Boltzmann equation in PET-MAD, on a structure that the potential relaxed and DFT didn't run on monoclinic Lu2O3 (space group C2/m), temperature: 300, grain: 20 finished: coherence fraction κ_C/κ_L at 300 K (MLIP, BTE) = 10.75 %, MLIP-BTE ratio of four-phonon to total scattering for heat-conducting modes at T = 300 K = 10.0 %, phonon MFP at 50% of cumulative κ_L at 300 K from the Boltzmann transport equation with an MLIP = 22.5 nm, lattice thermal conductivity κ_a at 300 K (Boltzmann transport, ML potential) = 3.97 W m-1 K-1, phononic thermal conductivity κ_ph parallel to the crystallographic b axis at 300 K from the BTE with a machine learning potential (MLP) = 4.84 W m-1 K-1, c-axis lattice thermal conductivity at 300 K from the Boltzmann transport equation with a machine-learned potential = 3.96 W m-1 K-1 [experiment: Lu2O3 (bixbyite, Ia-3): thermal conductivity = 12.5 W/(m K) (303 K, undoped)]
r²SCAN+U run on α-MnNaO2 finished: formation energy from the elements = -2.05 eV/atom
r²SCAN+rVV10 run on trigonal Ta6Ca3O11 (space group P-3m1) finished: max. AOFM for longitudinal acoustic waves = 2.31 10⁻¹⁵ s³/kg, max. Brillouin FOM (n⁷p²/ρv) = 81.0 10⁻⁹ m² s/kg, pressure coefficient of the mean refractive index = 2.06 10⁻³ per GPa, maximum stress-optic constant C = 4.37 per TPa
r²SCAN+U+rVV10 with independent particles and r²SCAN+U+rVV10's gap, where absorption reaches 1 per μm run on monoclinic Mo3RbBr7 (space group Cc) finished: E(α = 1 μm⁻¹) = 2.89 eV
r²SCAN+rVV10 run on monoclinic SnCdAg2SeS3 (space group Cm) finished: formation energy from the elements = -0.42 eV/atom
r²SCAN+rVV10 run on Ta3O2 (space group Aem2) finished: volume = 14.1 Å³/atom
r2SCAN run on (1 3 0)-oriented orthorhombic ZnHf2N surface (space group Cmcm) finished: γ_surf = 1.95 J m⁻²
HSE06 run on tetragonal ZnLiCsS2 (space group I-4m2) finished: formation energy from the elements = -1.27 eV/atom
r2SCAN run on Cd4ZnSe5 (space group I-4) finished: density = 5.50 g/cm3, energy above the lowest-energy combination of other phases = 4 meV/atom, atomization energy per atom = 2.62 eV/atom
r²SCAN+rVV10 run on Nb3SeS3 (space group P63/m) finished: total magnetic moment per atom = 0.00 μB/atom
r2SCAN run on (1 1 1)-oriented monoclinic Na2Y2O7B2 surface (space group P21/c) finished: γ_surf = 1.02 J m⁻²
r²SCAN+U run on Zn3ScMo2O8 (space group P-1) finished: density = 5.73 g/cm3, energy above the lowest-energy combination of other phases = 41 meV/atom
r²SCAN+U run on monoclinic V4CrFe3O16 (space group C2) (remark: without LO-TO splitting) finished: highest-frequency Γ mode without LO–TO splitting = 950 cm⁻¹
r²SCAN+rVV10 run on Ti2Zn3Al3 (space group Pmmm) finished: formation energy from the elements = -0.40 eV/atom
AMSET without the carriers' screening of phonons (r²SCAN's bands fitted to HSE06's, with spin-orbit coupling) run on wurtz-stannite CdCu2SiS4, temperature: 300, bands: hse06, carriers: holes, doping: 19 finished: thermoelectric power from AMSET for 10¹⁹ holes/cm³ at 300 K = 310 uV/K
r2SCAN run on hexagonal ZnKSb (space group P63/mmc) finished: total magnetic moment per atom = 0.00 μB/atom
HSE06 run on monoclinic SnCu2Se2S (space group Cc) finished: calculated bandgap = 0.28 eV
Boltzmann equation in r²SCAN, with Rh's mass set to 27 run on RhBO3 (space group R-3c), temperature: 300, mass of: Rh, mass: 27.0 finished: average lattice thermal conductivity at 300 K (BTE, r2SCAN) with the atomic mass of one element changed = 72.13 W m-1 K-1, largest principal value of the r2SCAN BTE lattice thermal conductivity tensor at 300 K with the mass of one element artificially altered = 75.47 W m-1 K-1, smallest principal component of the lattice thermal conductivity tensor at 300 K from the Boltzmann transport equation with r²SCAN and a modified mass for one element = 70.46 W m-1 K-1, lattice thermal conductivity anisotropy κ_max/κ_min at 300 K with one element's mass changed (BTE, r2SCAN) = 1.07, mean phonon thermal conductivity of the isotopically pure crystal at 300 K from the Boltzmann transport equation in r2SCAN, with the mass of one element altered = 73.44 W m-1 K-1, mean relative phonon linewidth at 300 K (BTE, r2SCAN, one element's mass changed) = 0.30 %
r2SCAN run on (1 1 1)-oriented cubic MnTa surface (space group Pm-3m), ISPIN = 1 finished: γ_surf = 3.74 J m⁻²
r²SCAN, for the best-conducting or the mean polarisation run on orthorhombic Y3Ge4 (space group Cmcm) (remark: above a zero of ε1 at 0.67 eV that is too damped to count) finished: lowest plasmon energy for the electric field along the most conductive direction or averaged over directions = 15.50 eV
HSE06 run on CaFe2O4-type Sc2SrO4 finished: calculated bandgap = 5.15 eV
LDA against the same mixture relaxed again run on hexagonal ZnBaOTe (space group P63mc), compare: mixture finished: formation energy with respect to competing phases (LDA) = -24 meV/atom
r2SCAN run on cubic InNb6Sb (space group Pm-3) finished: formation energy from the elements = -0.20 eV/atom
r2SCAN run on MgZn4Te5 (space group I-4) finished: formation energy from the elements = -0.66 eV/atom